According to PET-OMAD-S (machine-learned potential), orthorhombic GaAlIn2PAs3 in Pmm2 has a formation energy of -0.28 eV atom⁻¹.
At the PET-MAD-S 1.6 (machine-learned potential) level, rhombohedral KRhS2 in R-3m shows a softest optical mode frequency at q = 0 (negative if unstable) of 123.1 cm^-1, an orientation-averaged phonon thermal conductivity at 300 K of 11.62 W/mK, an in-plane (⊥ c) lattice thermal conductivity at 300 K of 14.97 W/mK, a κ_L along the c axis at 300 K of 4.910 W/mK and an average lattice thermal conductivity of the isotopically pure crystal at 300 K of 11.72 W/mK.
At the HSE06 level, monoclinic Sn4AsI5 in C2/m shows a unit cell dimension a of 19.79 Å, a unit cell dimension b of 4.445 Å, a c lattice constant of 8.959 Å, a mass density of 5.116 g cm⁻³, a nearest-neighbor distance averaged over all atoms of 3.065 Å and a lattice parameter β (conventional cell) of 102.7 °.
At the OFR2 level, cubic Sr2HfAlO6 in Fm-3m shows a volume per atom of 12.2 Å3/atom.
According to mBEEF, Nb2TiNi in P4mm has an average DOS within approximately ±0.2 eV of the Fermi level of 0.907 states/eV per atom.
According to r2SCAN, Nb5MoSn2 in P-4m2 has a unit cell dimension a of 5.257 Å, a c lattice constant of 5.280 Å, a mass density of 9.081 g cm⁻³ and a nearest-neighbor distance averaged over all atoms of 2.698 Å.
According to rVV10, Sn4Te5S in C2/m has a mass density of 5.975 g cm⁻³, a nearest-neighbor distance averaged over all atoms of 3.005 Å, a unit cell dimension a of 21.25 Å, a unit cell dimension b of 4.258 Å, a c lattice constant of 7.452 Å and a lattice parameter β (conventional cell) of 109.4 °.
According to r2SCAN, trigonal CoPtW2P4 in P-3m1 has an average DOS within approximately ±0.2 eV of the Fermi level of 0.297 states/eV per atom.
According to SevenNet-l3i5 (machine-learned potential), trigonal Al2BP3 in P3m1 (-1% (0001) biaxial strain) has a volume per atom of 17.2 Å3/atom.
According to HISS+SOC, rhombohedral WVC2 in R-3m (lattice fixed to that of WTiC2) has an average DOS within approximately ±0.2 eV of the Fermi level of 0.425 states/eV per atom and an average v_F of 7.123 10⁵ m/s.
According to PBEsol, rhombohedral Y2Sc2AlN5 in R3m has a softest optical mode frequency at q = 0 (negative if unstable) of 103.4 cm^-1.
According to r2SCAN, BaSrAgBi in F-43m (+4.5% biaxial strain in the (111) plane, other dimensions held) has a calculated E_g of 0.26 eV.